When a surface Co atom (bonded to 9 Co, and to Cl of the adsorbate; 0.1 Å above the adsorbate-free surface's top heavy atom; one of 5 alike) beside the adsorbed product of the step AlCl3 → AlCl2* + Cl* on pristine Co(0001) (adsorbed at an areal density of 1.19/nm²) is calculated with r²SCAN ΔSCF on r²SCAN+rVV10 geometries (remark: its lab check passed, but had no case like this; the product may have lower forms; about the mean of a spin-split line), the cobalt 2p3/2 core-electron binding energy shift (ΔCEBE) from the same level in the substrate is -0.14 eV, the Co 2p3/2 initial-state shift vs. the substrate line is -0.15 eV and the final-state relaxation term in BE(Co 2p3/2) − BE(substrate Co 2p3/2) is 0.01 eV.